| Formula | Space group | Theory | Remark | Result |
|---|---|---|---|---|
| I4/mmm La2O2Te(103) on Pm-3m BaSnO3(110) | - | r²SCAN+rVV10 | - | work of separation 1.49 J/m²; shortest distance across 2.10 Å; interface dipole -0.641 eV |
| cubic CdS(110) on a tetragonal LaCuOSe(102) substrate | - | r²SCAN+rVV10 with HSE06 band edges | - | valence offset (film less substrate) -1.25 eV; conduction offset (film less substrate) -1.76 eV |
| cubic Cs2SnCl6(110) on a cubic GaAs(110) substrate | - | r²SCAN+rVV10 with HSE06 band edges | - | valence offset (film less substrate) -3.12 eV; conduction offset (film less substrate) -0.506 eV |
| tetragonal Ba3SiO5(112) with an orthorhombic Ni2Ge(001) overlayer | - | r²SCAN+rVV10 | this method failed a lab check: work of separation | work of separation 0.898 J/m² |
| Pm-3m TiRu(110) on Fm-3m SnTe(100) | - | r²SCAN+rVV10 | - | shortest distance across 2.65 Å; interface dipole 0.156 eV |
| Fm-3m MgSe(100) on Pnma Sr2Si(010), fit 3 | - | r²SCAN+rVV10 with HSE06 band edges | - | valence offset (film less substrate) -1.88 eV; conduction offset (film less substrate) -0.131 eV |
| Ge/Sn0.03125Si0.96875 heterojunction, pseudomorphic on Ge(110) | - | HSE06 + spin-orbit coupling | - | electron barrier from the first layer into the second -0.419 eV; hole barrier from the first layer into the second 0.503 eV; calculated first layer's gap 0.716 eV; calculated second layer's gap 0.800 eV |
| I-42m Cu2ZnGeS4(001) on F-43m BeSe(100) | - | r²SCAN+rVV10 | - | work of separation 1.57 J/m²; shortest distance across 2.18 Å; interface dipole -1.28 eV |
| MgB2O4 | No. 60 | r2SCAN meta-GGA | - | bulk modulus 72 GPa |
| 4H SiC(0001)B with an ilmenite-type CaSnO3(01-12) overlayer, lattice match 2 | - | r²SCAN+rVV10 | - | work of separation 2.28 J/m²; shortest distance across 1.58 Å; interface dipole -1.43 eV |
| Y0.6Al0.4O1.29N0.14 deposited on 4H-SiC | - | r2SCAN meta-GGA | a learned potential made the glass | insulator density 4.24 g/cm³; insulator's optical permittivity 3.58 |
| In0.1875Al0.125Ga0.6875As/In0.3125Al0.25Ga0.4375As0.9375Sb0.0625 heterojunction, pseudomorphic on GaAs(001) | - | HSE06 + spin-orbit coupling | - | electron barrier from the first layer into the second 0.0210 eV; hole barrier from the first layer into the second -0.0954 eV; calculated first layer's gap 1.23 eV; calculated second layer's gap 1.15 eV |